Calculated properties

1. the reaction SiClI2* → SiI2* + Cl* on Si-terminated PtSi(011) (axes b < a < c): rev-vdW-DF2 (remark: an earlier saddle may be higher; further bonds break past the saddle) Cl-Si distance in the transition state (breaking bond) 2.84 Å, magnitude of the transition state's imaginary frequency (rigid slab) 85 cm-1, net Bader charge on the adsorbate in the transition state -0.69 e, zero-point correction to the forward barrier -0.01 eV
2. SiBr2Cl* → SiBr2* + Cl* on the Si-terminated Mo3Si(110) surface: rev-vdW-DF2 Cl-Si distance in the transition state (breaking bond) 3.07 Å, magnitude of the transition state's imaginary frequency (rigid slab) 89 cm-1, net Bader charge on the adsorbate in the transition state -0.64 e, zero-point correction to the forward barrier -0.01 eV
3. the reaction cyclo[CH(SiCl2)CHCHCHCH]* → cyclo[CH(SiCl)CHCHCHCH]* + Cl* on Ni/Si-terminated NiSi(010) (axes b < a < c): rev-vdW-DF2 (remark: the saddle has no imaginary mode on a rigid slab) Cl-Si distance in the transition state (breaking bond) 2.64 Å, net Bader charge on the adsorbate in the transition state -1.59 e, zero-point correction to the forward barrier -0.02 eV
4. cyclo[CH(SiCl)CHCHCHCH]* → cyclo[CH(Si)CHCHCHCH]* + Cl* on Co/Si-terminated CoSi(100): rev-vdW-DF2 (remark: the saddle has no imaginary mode on a rigid slab; the saddle is mainly another motion than the bond's breaking) Cl-Si distance in the transition state (breaking bond) 3.97 Å, net Bader charge on the adsorbate in the transition state -0.31 e, zero-point correction to the forward barrier -0.01 eV
5. the reaction cyclo[CH(SiCl3)CHCHCHCH]* → cyclo[CH(SiCl2)CHCHCHCH]* + Cl* on Si-terminated C54-TiSi2(111): rev-vdW-DF2 Cl-Si distance in the transition state (breaking bond) 2.38 Å, magnitude of the transition state's imaginary frequency (rigid slab) 79 cm-1, net Bader charge on the adsorbate in the transition state -0.38 e, zero-point correction to the forward barrier -0.04 eV
6. chlorine transfer from adsorbed SiHCl2 to the Si-terminated TiSi(210) surface (b < c < a setting) to form adsorbed SiHCl: rev-vdW-DF2 Cl-Si distance in the transition state (breaking bond) 2.80 Å, magnitude of the transition state's imaginary frequency (rigid slab) 137 cm-1, net Bader charge on the adsorbate in the transition state -0.86 e, zero-point correction to the forward barrier -0.02 eV
7. the reaction SiHCl3* → SiHCl2* + Cl* on W(110): rev-vdW-DF2 (remark: it probably has a faster way to split; the saddle is mainly another motion than the bond's breaking) Cl-Si distance in the transition state (breaking bond) 2.08 Å, magnitude of the transition state's imaginary frequency (rigid slab) 153 cm-1, net Bader charge on the adsorbate in the transition state -0.21 e, zero-point correction to the forward barrier -0.01 eV
8. reaction SiCl2I* → SiClI* + Cl* on Si-terminated ZrSi2(021) (axes c < a < b): rev-vdW-DF2 (remark: the barrier may be too low, as DFT didn't follow the whole path) Cl-Si distance in the transition state (breaking bond) 2.70 Å, magnitude of the transition state's imaginary frequency (rigid slab) 45 cm-1, net Bader charge on the adsorbate in the transition state -0.78 e, zero-point correction to the forward barrier -0.03 eV
9. the reaction SiHCl2* → SiHCl* + Cl* on Ni-terminated δ-Ni2Si(100) (axes b < a < c): rev-vdW-DF2 Cl-Si distance in the transition state (breaking bond) 2.51 Å, magnitude of the transition state's imaginary frequency (rigid slab) 83 cm-1, net Bader charge on the adsorbate in the transition state -0.06 e, zero-point correction to the forward barrier -0.02 eV
10. the reaction SiCl4* → SiCl3* + Cl* on Si-terminated tetragonal MoSi2(112) precovered with 12.1 O per nm², 1.24 nm² cell: rev-vdW-DF2 (remark: the layer has a lower arrangement that the search missed; the surface itself rearranges; may include a further rebuilding of the surface) Cl-Si distance in the transition state (breaking bond) 2.97 Å, magnitude of the transition state's imaginary frequency (rigid slab) 31 cm-1, net Bader charge on the adsorbate in the transition state -0.51 e, zero-point correction to the forward barrier -0.04 eV
11. loss of one Cl atom from adsorbed SiBr2Cl to the surface, forming SiBr2* and Cl*, on Si-terminated WSi2(112) in the tetragonal phase: rev-vdW-DF2 Cl-Si distance in the transition state (breaking bond) 2.54 Å, magnitude of the transition state's imaginary frequency (rigid slab) 6 cm-1, net Bader charge on the adsorbate in the transition state -0.64 e, zero-point correction to the forward barrier -0.02 eV
12. surface reaction cyclo[CH(SiCl)CHCHCHCH]* → cyclo[CH(Si)CHCHCHCH]* + Cl* over the Si-terminated (10-12) plane of NbSi2: rev-vdW-DF2 (remark: the barrier may be too low, as DFT didn't follow the whole path) Cl-Si distance in the transition state (breaking bond) 2.59 Å, magnitude of the transition state's imaginary frequency (rigid slab) 17 cm-1, net Bader charge on the adsorbate in the transition state -1.72 e, zero-point correction to the forward barrier -0.02 eV
13. surface reaction cyclo[CH(SiCl3)CHCHCHCH]* → cyclo[CH(SiCl2)CHCHCHCH]* + Cl* over the Si-terminated (111) plane of NiSi2: rev-vdW-DF2 Cl-Si distance in the transition state (breaking bond) 2.38 Å, magnitude of the transition state's imaginary frequency (rigid slab) 146 cm-1, net Bader charge on the adsorbate in the transition state -1.33 e, zero-point correction to the forward barrier -0.03 eV
14. SiClI2(ads) → SiI2(ads) + Cl(ads) on CoSi2(110) with mixed Co/Si termination: rev-vdW-DF2 Cl-Si distance in the transition state (breaking bond) 2.60 Å, magnitude of the transition state's imaginary frequency (rigid slab) 104 cm-1, net Bader charge on the adsorbate in the transition state -0.35 e, zero-point correction to the forward barrier -0.02 eV
15. SiClI* ⟶ SiI* + Cl* at the Si-terminated (011) facet of IrSi (lattice constants b < a < c): rev-vdW-DF2 Cl-Si distance in the transition state (breaking bond) 3.60 Å, magnitude of the transition state's imaginary frequency (rigid slab) 121 cm-1, net Bader charge on the adsorbate in the transition state 0.20 e, zero-point correction to the forward barrier -0.01 eV
16. cyclo[CH(SiCl3)CHCHCHCH]* → cyclo[CH(SiCl2)CHCHCHCH]* + Cl* on the Sc/Si-terminated ScSi(010) surface (axes c < a < b): rev-vdW-DF2 Cl-Si distance in the transition state (breaking bond) 2.18 Å, magnitude of the transition state's imaginary frequency (rigid slab) 102 cm-1, net Bader charge on the adsorbate in the transition state -1.39 e, zero-point correction to the forward barrier 0.03 eV
17. SiHCl3* → SiHCl2* + Cl* on Rh(211): rev-vdW-DF2 (remark: it probably has a faster way to split; the saddle is mainly another motion than the bond's breaking; further bonds break past the saddle) Cl-Si distance in the transition state (breaking bond) 2.13 Å, magnitude of the transition state's imaginary frequency (rigid slab) 107 cm-1, net Bader charge on the adsorbate in the transition state -0.07 e, zero-point correction to the forward barrier -0.08 eV